First-principles data

When BAs (boron monoarsenide) (space group F4̄3m) (in shear on (110) along [1-10], other stresses relaxed) is calculated with GGA-PBEsol (remark: the same calculation in r2SCAN missed its lab check; another distortion may set in much earlier), the ideal shear strength (ISS) taken as the first peak in true stress is 21.9 GPa.

We ran GGA-PBEsol on PtAl₂ (platinum dialuminide) (space group Fm3̄m) (fluorite-type structure, under a constant hydrostatic pressure of 4 GPa, in shear on (001) along [110], other stresses relaxed, stress and strain counted from the hydrostatic state) (remark: not checked against measurements; in r2SCAN an instability sets in before the peak) and found that its ideal shear strength (ISS) taken as the first peak in true stress is 7.16 GPa and its shear strain (engineering) at peak stress is 26.9 %.